Computed values

r2SCAN+rVV10 run on free-standing (001) slab of tetragonal (P42/nmc) Hf0.5Zr0.5O2 with 8 cation layers, indexed on a 3.6 × 3.6 × 5.2 Å cell, Hf and Zr in alternate planes, with 2 H2O taken up on each face per 26 Å² cell (remark: not checked against measurements; it may have no barrier to the lower form; sensitive to the arrangement of H; only metastable) finished: mean cation Bader charge in cation layer 1 (counted from the face with the higher vacuum level) = 2.70 e, mean cation Bader charge in cation layer 2 (counted from the face with the higher vacuum level) = 2.67 e, mean cation Bader charge in cation layer 3 (counted from the face with the higher vacuum level) = 2.69 e, mean cation Bader charge in cation layer 4 (counted from the face with the higher vacuum level) = 2.68 e, mean cation Bader charge in cation layer 5 (counted from the face with the higher vacuum level) = 2.68 e, mean cation Bader charge in cation layer 6 (counted from the face with the higher vacuum level) = 2.68 e
r2SCAN with semicore states run on amorphous In-Ga-Zn oxide (In:Ga:Zn = 1:3:6), Zn atom (bonded to 4 O at 1.92 to 2.02 Å), defect-free, quenched sample 7 (remark: such values missed their lab check; a learned potential made the glass) finished: quadrupole coupling C_Q of ⁶⁷Zn = 9.5 MHz